Simulation summary

compound; space group; functional; high-frequency edge of the phonon DOS [cm^-1]; highest LO phonon frequency at Γ [cm^-1]; phonon band center [cm^-1]; T_D derived from the average phonon frequency [K]; maximum phonon gap width Δω_max [cm^-1]; zero-point energy (ZPE) [meV atom⁻¹]
NaNbO2; P63/mmc; r2SCAN meta-GGA; 704; 704; 365; 700; 63; 67.8